Computed values

ωB97M-V/SMD//B3LYP-D4 predicts that the aqueous HF/acetic acid etch step that breaks the Si-Ge bond of the SiGe model cluster SiH2(GeH3)-GeH3 (3 further explicit waters, etchant at 1 mol/L, its parts already together, associative path) (remark: this method missed its lab check; ωB97M-V's barriers for Ge and SiGe are far above those from measured etch rates) has a maximum Gibbs energy rise from the reactants or any minimum to a later transition state at 25 °C of 89.8 kJ/mol and a log₁₀(k_TST/s⁻¹) per bond (25 °C, [preassociated etchant] = 1 M) of -2.9.
ωB97M-V/SMD//B3LYP-D4 gives aqueous Si-N bond rupture in the Si(OSiH3)2(NH2)-NHSiH3 cluster model of Si oxynitride with HF as the etching species (3 further explicit waters, etchant at 1 mol/L, a second alternative to the lowest path found, associative path) (remark: this method missed its lab check; ωB97M-V's Si-N barriers are far below those from measured etch rates) a maximum Gibbs energy rise from the reactants or any minimum to a later transition state at 25 °C of 75.8 kJ/mol.
ωB97M-V/C-PCM//B3LYP-D4 gives the aqueous cleavage of the Si-N bond of Si(CH3)3-NHSiH3 (a cluster model of SiCN) by HF with H3O⁺ (3 further explicit waters, etchant at 1 mol/L, its parts already together, direct path with no adduct) (remark: this method missed its lab check; ωB97M-V's Si-N barriers are far below those from measured etch rates) a maximum Gibbs energy rise from the reactants or any minimum to a later transition state at 25 °C of 37.4 kJ/mol and a log₁₀(k_TST/s⁻¹) per bond (25 °C, [preassociated etchant] = 1 M) of 6.2.
ωB97M-V/SMD//B3LYP-D4 predicts that Si-H oxidation of SiHF2-H by HO2⁻(aq) (3 further explicit waters, etchant at 1 mol/L, an alternative to the lowest path found, multistep oxidation) (remark: this method missed its lab check; rough, as a constrained structure stands in for a saddle; probably too high, as this functional overestimates saddles with a long O-O bond) has a maximum Gibbs energy rise from the reactants or any minimum to a later transition state at 25 °C of 82.2 kJ/mol.
DLPNO-CCSD(T)/CBS//B3LYP-D4 plus ωB97M-V/SMD solvation gives the aqueous cleavage of the Si-N bond of Si(OH)3-NH2 (a cluster model of silicon nitride) by F⁻ (1 further explicit water, etchant at 1 mol/L, associative path) (remark: this method missed its lab check; with so few waters the separated reactants lie too high, so the etchant seems too reactive; ωB97M-V's Si-N barriers are far below those from measured etch rates) a maximum Gibbs energy rise from the reactants or any minimum to a later transition state at 25 °C of 23.3 kJ/mol and a log10 of the reaction rate per bond in 1/s from the Eyring equation at 25 °C with 1 M etchant of 8.7.
DLPNO-CCSD(T)/CBS//B3LYP-D4 plus ωB97M-V/SMD solvation gives Si–N bond cleavage in SiH3-NHSiH3 (a cluster model of H-rich nitride or polysilazane) by OH⁻ in aqueous solution (3 further explicit waters, etchant at 1 mol/L, an alternative to the lowest path found, associative path) (remark: this method missed its lab check; the vibrations don't confirm a saddle; ωB97M-V's Si-N barriers are far below those from measured etch rates) a maximum Gibbs energy rise from the reactants or any minimum to a later transition state at 25 °C of 51.2 kJ/mol.
ωB97M-V/SMD//B3LYP-D4 gives Si–O bond cleavage in Si(OSiH3)F2-OSiH3 (SiO2 cluster model) by HF2⁻ and NH4⁺ in aqueous solution (3 further explicit waters, etchant at 1 mol/L, its parts already together, an alternative to the lowest path found, associative path) (remark: this method missed its lab check) a maximum Gibbs energy rise from the reactants or any minimum to a later transition state at 25 °C of 30.4 kJ/mol.
ωB97M-V/SMD//B3LYP-D4 predicts that the reaction in water in which the HO2⁻ anion oxidizes the Ge–H bond of the Ge cluster model Ge(GeH3)2(OH)-H (3 further explicit waters, etchant at 1 mol/L, one-step oxidation) (remark: this method missed its lab check; B3LYP-D4 and ωB97M-V disagree, so the saddle may be misplaced; probably too high, as this functional overestimates saddles with a long O-O bond; ωB97M-V's barriers for Ge and SiGe are far above those from measured etch rates) has a maximum Gibbs energy rise from the reactants or any minimum to a later transition state at 25 °C of 128.9 kJ/mol, a log10 of the reaction rate per bond in 1/s from the Eyring equation at 25 °C with 1 M etchant of -9.8 and a log k2 (Eyring, per bond, k2 in M⁻¹ s⁻¹, 25 °C, infinite dilution) of -9.8.
DLPNO-CCSD(T)/CBS//B3LYP-D4 plus ωB97M-V/SMD solvation predicts that F⁻ attack on a GeF3-SiH3 cluster representing SiGe with Ge–Si bond rupture in aqueous medium (3 further explicit waters, etchant at 1 mol/L, an alternative to the lowest path found, associative path) (remark: this method missed its lab check; rough, as a constrained structure stands in for a saddle; ωB97M-V's barriers for Ge and SiGe are far above those from measured etch rates) has a maximum Gibbs energy rise from the reactants or any minimum to a later transition state at 25 °C of 183.5 kJ/mol.
ωB97M-V/SMD//B3LYP-D4 gives the aqueous oxidation of the Si-H bond of Si-H on the dimer of a nine-atom cage cut from Si(100) and capped with H (a cluster model of silicon) by peracetic acid (3 further explicit waters, etchant at 1 mol/L, one-step oxidation) (remark: this method missed its lab check; B3LYP-D4 and ωB97M-V disagree, so the saddle may be misplaced; probably too high, as this functional overestimates saddles with a long O-O bond) a maximum Gibbs energy rise from the reactants or any minimum to a later transition state at 25 °C of 140.2 kJ/mol, a log10 of the reaction rate per bond in 1/s from the Eyring equation at 25 °C with 1 M etchant of -11.8 and a log k2 (Eyring, per bond, k2 in M⁻¹ s⁻¹, 25 °C, infinite dilution) of -11.8.
LC-ωPBE-D3(BJ)/SMD//B3LYP-D4 gives hydrolysis of the Si–N bond in the silicon nitride cluster model Si(NHSiH3)F2-NHSiH3 by water in aqueous solution (3 further explicit waters, in pure water, associative path) (remark: this method missed its lab check; ωB97M-V's Si-N barriers are far below those from measured etch rates) a maximum Gibbs energy rise from the reactants or any minimum to a later transition state at 25 °C of 37.6 kJ/mol and a log10(k_Eyring/s⁻¹) per bond at 25 °C in pure water of 6.2.
PBE0-D3(BJ)/SMD//B3LYP-D4 predicts that the aqueous cleavage of the B-O bond of B(OH)2-OB(OH)2 (a cluster model of B2O3) by H3PO4 (3 further explicit waters, etchant at 1 mol/L, associative path) (remark: this method missed its lab check) has a maximum Gibbs energy rise from the reactants or any minimum to a later transition state at 25 °C of 45.9 kJ/mol and a log10 of the reaction rate per bond in 1/s from the Eyring equation at 25 °C with 1 M etchant of 4.7.
LC-ωPBE-D3(BJ)/SMD//B3LYP-D4 predicts that OH⁻-induced cleavage in water of the Ge–Si bond in a Ge(OSiH3)(SiH3)2-SiH3 cluster representing SiGe below its native oxide layer (3 further explicit waters, etchant at 1 mol/L, associative path) (remark: this method missed its lab check; rough, as its top isn't a saddle; ωB97M-V's barriers for Ge and SiGe are far above those from measured etch rates) has a maximum Gibbs energy rise from the reactants or any minimum to a later transition state at 25 °C of 115.8 kJ/mol and a log10 of the reaction rate per bond in 1/s from the Eyring equation at 25 °C with 1 M etchant of -7.5.
LC-ωPBE-D3(BJ)/SMD//B3LYP-D4 predicts that the aqueous cleavage of the Si-C bond of Si(OH)3-CH2SiH3 (a cluster model of SiC or SiCO) by F⁻ (1 further explicit water, etchant at 1 mol/L, associative path) (remark: this method missed its lab check; B3LYP-D4 and ωB97M-V disagree, so the saddle may be misplaced; with so few waters the separated reactants lie too high, so the etchant seems too reactive) has a maximum Gibbs energy rise from the reactants or any minimum to a later transition state at 25 °C of 118.9 kJ/mol and a log10 of the reaction rate per bond in 1/s from the Eyring equation at 25 °C with 1 M etchant of -8.0.
r²SCAN-D4/SMD//B3LYP-D4 gives the aqueous cleavage of the Si-O bond of Si(OSiH3)F2-OSiH3 (a cluster model of SiO2) by water (helped by acetic acid) (3 further explicit waters, etchant at 1 mol/L, associative path) (remark: this method missed its lab check) a maximum Gibbs energy rise from the reactants or any minimum to a later transition state at 25 °C of 43.2 kJ/mol and a log10 of the reaction rate per bond in 1/s from the Eyring equation at 25 °C with 1 M etchant of 5.2.
r²SCAN-D4/SMD//B3LYP-D4 predicts that the aqueous oxidation of the Ge-H bond of GeH(GeH3)2-H (a cluster model of germanium) by HO2⁻ (6 further explicit waters, etchant at 1 mol/L, one-step oxidation) (remark: this method missed its lab check; ωB97M-V's barriers for Ge and SiGe are far above those from measured etch rates) has a maximum Gibbs energy rise from the reactants or any minimum to a later transition state at 25 °C of 75.5 kJ/mol and a log10 of the reaction rate per bond in 1/s from the Eyring equation at 25 °C with 1 M etchant of -0.4.
ωB97M-V/SMD//B3LYP-D4 gives H3PO4-mediated Al–N bond scission in aqueous [Al(OH)3–NH2]⁻ (cluster model for AlN in alkaline media) (3 further explicit waters, etchant at 1 mol/L, a path on which the metal first binds the new group) (remark: this method missed its lab check; the metal has fewer neighbors than in many solids, so may react far more easily than its film; the metal may hold too few waters; ωB97M-V's barriers on metals are below measured ones) a maximum Gibbs energy rise from the reactants or any minimum to a later transition state at 25 °C of 22.0 kJ/mol and a log10 of the reaction rate per bond in 1/s from the Eyring equation at 25 °C with 1 M etchant of 8.9.
ωB97M-V/SMD//B3LYP-D4 gives Si–N bond cleavage in the silicon nitride cluster model Si(NHSiH3)2F-NHSiH3 by HF with acetic acid in aqueous solution (3 further explicit waters, etchant at 1 mol/L, its parts already together, an alternative to the lowest path found, associative path) (remark: this method missed its lab check; ωB97M-V's Si-N barriers are far below those from measured etch rates) a maximum Gibbs energy rise from the reactants or any minimum to a later transition state at 25 °C of 46.5 kJ/mol.
r²SCAN-D4/SMD//B3LYP-D4 gives the aqueous cleavage of the Si-O bond of Si(OH)3-OB(OH)3⁻ (a cluster model of borosilicate glass) by water (3 further explicit waters, in pure water, an alternative to the lowest path found, associative path) (remark: this method missed its lab check) a maximum Gibbs energy rise from the reactants or any minimum to a later transition state at 25 °C of 102.3 kJ/mol.
ωB97M-V/C-PCM//B3LYP-D4 predicts that the aqueous cleavage of the Zr-N bond of Zr(OH)3-NHZr(OH)3 (a cluster model of the oxidised surface of a nitride of Zr) by acid hydrolysis with H3O⁺ (3 further explicit waters, etchant at 1 mol/L, hydrolysis) (remark: this method missed its lab check; rough, as its top isn't a saddle; the metal has fewer neighbors than in many solids, so may react far more easily than its film; the metal may hold too few waters; ωB97M-V's barriers on metals are below measured ones; forms with a further bridge, which can be much lower, were left out) has a maximum Gibbs energy rise from the reactants or any minimum to a later transition state at 25 °C of 63.3 kJ/mol and a log10 of the reaction rate per bond in 1/s from the Eyring equation at 25 °C with 1 M etchant of 1.7.
r²SCAN-D4/SMD//B3LYP-D4 predicts that the Si–O bond-breaking reaction of water with Si(OSiH3)2F-OSiH3 (a cluster mimicking SiO2) promoted by H2PO4⁻(aq) (3 further explicit waters, etchant at 1 mol/L, associative path) (remark: this method missed its lab check) has a maximum Gibbs energy rise from the reactants or any minimum to a later transition state at 25 °C of 51.5 kJ/mol and a log10 of the reaction rate per bond in 1/s from the Eyring equation at 25 °C with 1 M etchant of 3.8.
PBE0-D3(BJ)/SMD//B3LYP-D4 predicts that SiH2(SiH3)-Br + OH⁻ (Si-Br cleavage in water, cluster model of halogen-etched Si) (3 further explicit waters, etchant at 1 mol/L, direct path with no adduct) (remark: this method missed its lab check; rough, as its top isn't a saddle) has a maximum Gibbs energy rise from the reactants or any minimum to a later transition state at 25 °C of 33.5 kJ/mol and a log10 of the reaction rate per bond in 1/s from the Eyring equation at 25 °C with 1 M etchant of 6.9.
r²SCAN-D4/SMD//B3LYP-D4 gives the H2F3⁻-induced splitting of the Si–N bond of the water-solvated silicon nitride cluster Si(NH2)3-N(SiH3)2 (3 further explicit waters, etchant at 1 mol/L, associative path) (remark: this method missed its lab check; probably overstates the barrier, as another protonated group would leave first; ωB97M-V's Si-N barriers are far below those from measured etch rates) a Gibbs free energy barrier at 25 °C (largest rise from the reactants or any preceding minimum, including off-path minima) of 82.1 kJ/mol and a log10 of the reaction rate per bond in 1/s from the Eyring equation at 25 °C with 1 M etchant of -1.6.
r²SCAN-D4/SMD//B3LYP-D4 predicts that F⁻ attack on a Si(OH)F2-OSiH3 cluster representing SiO2 with Si–O bond rupture in aqueous medium (2 further explicit waters, etchant at 1 mol/L, associative path) (remark: this method missed its lab check) has a maximum Gibbs energy rise from the reactants or any minimum to a later transition state at 25 °C of 61.6 kJ/mol and a log10 of the reaction rate per bond in 1/s from the Eyring equation at 25 °C with 1 M etchant of 2.0.